LDA gives scandium iodide (ScI$_{3}$) in No. 176 (initialized in the P63 phase) a ΔE (vs. P63/m phase) of 0.02 meV atom⁻¹.